Computed values

Q: What does DFT-r2SCAN give for La4N3F (space group No. 166)?
A: The density is 6.95 g/cm³, the energy above competing phases is 32 meV/atom, the cohesive energy is 5.80 eV/atom and the states at Fermi level is 0.32 per eV per atom.

Task: estimate the DFT-r2SCAN result for KRu2Ge5 (space group I4/mcm).
Answer: density 5.51 g/cm³, energy above competing phases 298 meV/atom, cohesive energy 4.08 eV/atom and states at Fermi level 0.65 per eV per atom

Q: What does DFT-r2SCAN give for MoGaAl (space group P3212)?
A: The density is 7.09 g/cm³, the energy above competing phases is 124 meV/atom, the cohesive energy is 4.17 eV/atom and the states at Fermi level is 0.41 per eV per atom.

Q: What does DFT-r2SCAN give for Sn3As2O (space group Cm)?
A: The density is 6.12 g/cm³, the energy above competing phases is 197 meV/atom, the cohesive energy is 3.38 eV/atom and the states at Fermi level is 0.26 per eV per atom.

Task: estimate the DFT-r2SCAN result for CaScNiGa3 (space group No. 119).
Answer: density 5.03 g/cm³, energy above competing phases 109 meV/atom, cohesive energy 3.74 eV/atom and states at Fermi level 0.54 per eV per atom

Task: estimate the DFT-r2SCAN result for ScAl (space group R-3m).
Answer: density 3.05 g/cm³, energy above competing phases 68 meV/atom, cohesive energy 4.22 eV/atom and states at Fermi level 0.91 per eV per atom

Q: What does DFT-r2SCAN give for Y3Ni3Ir (space group No. 148)?
A: The density is 8.09 g/cm³, the energy above competing phases is 153 meV/atom, the cohesive energy is 5.16 eV/atom and the states at Fermi level is 0.47 per eV per atom.

Task: estimate the DFT-r2SCAN result for Al2TaV3O13 (space group No. 12).
Answer: density 4.53 g/cm³, energy above competing phases 60 meV/atom and cohesive energy 6.27 eV/atom